Simulation summary

With DFT-PBEsol, we obtain for a film with its surfaces parallel to the (010) planes of Pb3Se5Sn2 (about 9 Å thick ({100} on the underlying cubic axes), with Mg for the outermost Sn) an ionization energy of 4.5 eV.